Task: estimate the DFT (r2SCAN) result for Mn incorporated on the Li sublattice in tetragonal lithium indate (1 in 8) (remark: doubtful: the moment doesn't fit the electron count, so bands are partly filled on this k-mesh).
Answer: total spin magnetic moment of the cell 5.028 Bohr magnetons and largest on-site spin moment 4.524 Bohr magnetons

Task: estimate the DFT (r2SCAN) result for Hg substituting for Au in RbAu in Pm-3m (1 in 16) (remark: doubtful).
Answer: total spin magnetic moment of the cell 0.247 Bohr magnetons and largest on-site spin moment 0.028 Bohr magnetons

Task: estimate the DFT (r2SCAN) result for the neutral Al vacancy in rhombohedral aluminium nitride in R$\bar{3}$m (under +0.8% of biaxial strain in the (111) plane, 32-atom cell) (remark: doubtful: the moment doesn't fit the electron count, so bands are partly filled on this k-mesh).
Answer: total spin magnetic moment of the cell 2.344 Bohr magnetons and largest on-site spin moment 0.166 Bohr magnetons

Task: estimate the hybrid DFT (HSE06) result for As incorporated on the S sublattice (next to 4 Hg) in orthorhombic ZnHg$_{2}$MgS$_{4}$ in Pmm2 (25% As) (remark: doubtful).
Answer: total spin magnetic moment of the cell 0.000 Bohr magnetons and largest on-site spin moment 0.000 Bohr magnetons